Computed values

* HCHO adsorbed on Mo(110) precovered with 6.2 Br per nm², 1.12 nm² cell: r2SCAN+rVV10//rev-vdW-DF2 (remark: the same calculation in rev-vdW-DF2 missed its lab check on clean surfaces) Ead (negative = bound) -1.97 eV, ΔΔE_ads vs. clean surface (positive = weaker binding) 0.71 eV
* adsorbed O₂ on clean NiO(100), adsorbed as the whole molecule, 0.73 per square nanometre: r2SCAN+rVV10 (remark: not checked against measurements; no Hubbard U) energy of adsorption, negative when adsorption is favorable -0.51 eV